| crystal | symmetry | system | method | electron band mass [m_e] |
|---|---|---|---|---|
| NaN3 | R-3m | +3% uniaxial strain along [11-20], other dimensions held | r²SCAN | 1.46 |